Compound  Space group  Method  Calculated bandgap energy [eV]
Li2HfWO6  R3  HSE06@PBE  4.86